Q: What does DFT-PBEsol give for the scandium aluminum indium nitride Sc$_{4}$AlInN$_{6}$ in #12?
A: The shortest distance between two atoms is 2.068 Å.

Q: What does DFT-PBEsol give for GeSiO4 in C2?
A: The shortest distance between two atoms is 1.635 Å.

Q: What does DFT-PBE give for HfTi5N6 in C2/m?
A: The shortest distance between two atoms is 2.071 Å.

Q: What does DFT-PBEsol give for the barium zinc oxide Ba$_{2}$ZnO$_{3}$ in #15?
A: The shortest distance between two atoms is 1.970 Å.

Task: estimate the DFT (LDA) result for In2Al5 in C2/m.
Answer: shortest distance between two atoms 2.720 Å

Q: What does DFT-PBEsol give for the tantalum niobium oxide TaNbO$_{5}$ in #11?
A: The shortest distance between two atoms is 1.799 Å.

Q: What does DFT-PBE give for intermetallic Co$_{2}$AgCu$_{4}$ in #12?
A: The shortest distance between two atoms is 2.309 Å.

Q: What does DFT-PBE give for wolframite-type MgWO4 in P2/c?
A: The shortest distance between two atoms is 1.804 Å.

Q: What does DFT-r2SCAN give for the indium gallium arsenide In$_{3}$Ga$_{2}$As$_{5}$ in #8?
A: The shortest distance between two atoms is 2.450 Å.

Task: estimate the DFT-PBEsol result for the hafnium zirconium titanium nitride HfZrTi$_{4}$N$_{6}$ in #12.
Answer: shortest distance between two atoms 2.089 Å

Task: estimate the DFT-PBE result for Ge$_{2}$SiN$_{4}$ in #11.
Answer: shortest distance between two atoms 1.739 Å

Task: estimate the DFT-r2SCAN result for intermetallic PtCu$_{2}$ in #11.
Answer: shortest distance between two atoms 2.553 Å

Task: estimate the DFT-PBEsol result for the magnesium zinc mercury oxide Mg$_{3}$Zn$_{2}$HgO$_{6}$ in #5.
Answer: shortest distance between two atoms 1.968 Å

Q: What does DFT-r2SCAN give for SiO$_{2}$ in #9?
A: The shortest distance between two atoms is 1.603 Å.

Task: estimate the DFT-PBE result for Ge3SSeTe in Cm, no. 8.
Answer: shortest distance between two atoms 2.492 Å

Q: What does DFT-PBEsol give for InPb in C2/m?
A: The shortest distance between two atoms is 3.381 Å.

Task: estimate the DFT-PBE result for Sn$_{2}$Si$_{3}$C$_{2}$Ge$_{3}$ in #8.
Answer: shortest distance between two atoms 1.887 Å

Task: estimate the DFT-PBE result for molybdomenite (PbSeO$_{3}$).
Answer: shortest distance between two atoms 1.706 Å

Task: estimate the DFT-PBEsol result for O'3-NiNaO$_{2}$ in #12.
Answer: shortest distance between two atoms 1.897 Å

Task: estimate the DFT-PBEsol result for Ag2Cu3Al5 in C2/m.
Answer: shortest distance between two atoms 2.418 Å

Q: What does DFT-r2SCAN give for the aluminum tantalum oxide AlTaO$_{4}$ in #13?
A: The shortest distance between two atoms is 1.888 Å.

Task: estimate the DFT-PBEsol result for TaTiGeSi$_{3}$ in #5.
Answer: shortest distance between two atoms 2.537 Å

Task: estimate the DFT-PBEsol result for the scandium gallium nitride Sc$_{3}$Ga$_{2}$N$_{5}$ in #12.
Answer: shortest distance between two atoms 2.066 Å

Q: What does DFT-PBE give for the tantalum niobium telluride Ta$_{2}$NbTe$_{6}$ in #8?
A: The shortest distance between two atoms is 2.680 Å.